DFT results

Compound; Space group; Method; Result
CaAu4Cd2; I4/mmm; r2SCAN meta-GGA; calculated band gap 0.00 eV
GdY3Fe4O12; Pm; r²SCAN+U; "hole mass (at 3° from c) 2.3 m_e; hole mass (at 3° from the normal to the bc plane) 2.6 m_e; hole mass (along b) 3.0 m_e"
NaSr2InCl6; R3; r²SCAN+rVV10; "hole mass (in the ab plane) 14 m_e; hole mass (along c) 2.7 m_e"
tetragonal Pd3La2P4; P-4m2; r2SCAN meta-GGA; "interband ε2 (0.5 eV) 22; interband ε2 (0.75 eV) 22; interband ε2 (1 eV) 14; interband ε2 (1.25 eV) 15; interband ε2 (1.5 eV) 12; interband ε2 (2 eV) 11"
monoclinic AuSrBa3; Cm; r2SCAN meta-GGA; states at the Fermi level 0.76 per eV per atom
tetragonal Rh5MgCa2Si2; P4/mbm; r2SCAN meta-GGA; "quadrupole coupling size (Mg) 0.308 MHz; highest NQR line (Mg) 0.093 MHz; field gradient Vzz (Si) 1.11 ×10²¹ V/m²; field gradient's asymmetry (Si) 0.20"
orthorhombic InBa2TlO5; Ima2; r²SCAN + spin-orbit coupling; "valence spin splitting 0.00 meV; conduction spin splitting 0.00 meV; conduction spin splitting coefficient α 0.06 eV Å"
Ru2CrAl; P4/mmm; r2SCAN meta-GGA; mean interband ε2 from 800 to 2500 nm 31
triclinic Hg2F5; P-1; r²SCAN shifted to the HSE06 gap; "refractive index at 589 nm (at 13° from b) 1.42; refractive index at 589 nm (at 51° from c) 1.98; refractive index at 589 nm (at 30° from a) 3.23"
tetragonal MoPaK2O6; I4/mmm; r2SCAN meta-GGA; mean spins with what they induce (Mo) 0.88 μB
monoclinic palladium(II) selenate; C2/c; r2SCAN meta-GGA; "electrons per atom (filled shells, Pd 4d) 8.5; band centre from the valence band top (filled shells, Pd 4d) -1.43 eV; electrons per atom (filled shells, Se 4p) 1.4; band centre from the valence band top (filled shells, Se 4p) -7.06 eV; electrons per atom (filled shells, O 2p) 4.8; band centre from the valence band top (filled shells, O 2p) -4.14 eV"
trigonal RhFeSbO6; P-31c; r²SCAN+U; "field gradient Vzz (Fe) -1.10 ×10²¹ V/m²; field gradient's asymmetry (Fe) 0.00; field gradient Vzz (Rh) 9.67 ×10²¹ V/m²; field gradient's asymmetry (Rh) 0.00; field gradient Vzz (Sb) 5.19 ×10²¹ V/m²; field gradient's asymmetry (Sb) 0.00"